Simulation summary

1. amorphous ternary oxide containing gallium and zinc in a mole ratio of 1 to 2, Zn atom (bonded to 5 O; 3.04 Å from the defect) at an O vacancy (charge +2; the missing O was bonded to 2 Ga and 1 Zn; nearest metals Zn at 2.8 Å, Ga at 2.9 Å, Ga at 3.0 Å, Zn at 3.0 Å and Ga at 3.3 Å): HSE06 on r2SCAN geometries (remark: such values missed their lab check; a learned potential made the glass; includes a lasting rearrangement of the glass; the sign means little, as η is near 1) quadrupole coupling C_Q of ⁶⁷Zn 16.3 MHz
2. amorphous ternary oxide containing indium and zinc in a mole ratio of 1 to 2, Zn atom (bonded to 5 O at 1.94 to 2.32 Å), no defects, quench #5: HSE06 on r2SCAN geometries (remark: such values missed their lab check; a learned potential made the glass) quadrupole coupling C_Q of ⁶⁷Zn 27.5 MHz
3. amorphous Ga-Zn oxide (Ga:Zn = 1:5), Zn atom (bonded to 5 O at 1.97 to 2.33 Å), defect-free, quenched sample 6: HSE06 on r2SCAN geometries (remark: such values missed their lab check; a learned potential made the glass) quadrupole coupling C_Q of ⁶⁷Zn 25.0 MHz
4. amorphous In-Zn oxide (In:Zn = 1:5), Zn atom (bonded to 4 O; to 5 O without the defect; 2.72 Å from the defect) at an O vacancy with one H 3.5 Å away (charge -1; as H on metal; the missing O was bonded to 1 In and 3 Zn; the metals nearest to the vacant site are In at 1.6 Å, Zn at 1.9 Å, Zn at 2.6 Å, Zn at 2.6 Å and Zn at 3.0 Å): HSE06 on r2SCAN geometries (remark: such values missed their lab check; a learned potential made the glass; metals trap two of the electrons, and in HSE06 such forms are almost never as stable as charge +1; includes a lasting rearrangement of the glass) quadrupole coupling C_Q of ⁶⁷Zn -21.8 MHz